Simulation summary

CuGaMg2 in P21/m, monoclinic was studied in r2SCAN, where its incompressibility equals 64 GPa.
Within r2SCAN+rVV10, C7H3Cl2NO4 in P-1 is found to have an incompressibility of 15 GPa.
Mn2PtTi3 in P4/mmm, tetragonal was studied in r2SCAN, where its incompressibility equals 201 GPa.
double perovskite Cs2F6InNa was studied in r2SCAN, where its incompressibility equals 41 GPa.
Within r2SCAN, Ge2LaMnRh in I-4m2, tetragonal is found to have an incompressibility of 107 GPa.
Within r2SCAN, Hf2TiAuN in P4/mmm is found to have an incompressibility of 186 GPa.
Mn4Sb12Sr in Im-3, cubic was studied in r2SCAN, where its incompressibility equals 43 GPa.
Within r2SCAN, LaPd4Sn12 in Im-3, cubic is found to have an incompressibility of 80 GPa.
Al2La6NO in Fm-3m, cubic was studied in r2SCAN+rVV10, where its incompressibility equals 71 GPa.
Within r2SCAN, C2FeTb in Amm2, orthorhombic is found to have an incompressibility of 155 GPa.
Within r2SCAN, Rh3Bi2S2 in R-3m is found to have an incompressibility of 105 GPa.
Within r2SCAN, Ag5LaS4 in C2/m, monoclinic is found to have an incompressibility of 58 GPa.
C7H5LaO7S in P-1, triclinic was studied in r2SCAN+rVV10, where its incompressibility equals 43 GPa.
C2InSbTi4 in P-6m2, hexagonal was studied in r2SCAN, where its incompressibility equals 141 GPa.
Within r2SCAN, AgMg2Zn in Pmmm, orthorhombic is found to have an incompressibility of 64 GPa.
Within r2SCAN, CeCoGe in P4/nmm is found to have an incompressibility of 70 GPa.